C$_{10}$H$_{16}$ClNO (P2$_{1}$) by r²SCAN+rVV10 → closest H–O contact distance 0.98 angstrom, closest H–N contact distance 1.04 angstrom, closest C–H contact distance 1.08 angstrom, first-neighbor distance r(C–C) 1.39 angstrom, closest H–Cl contact distance 2.13 angstrom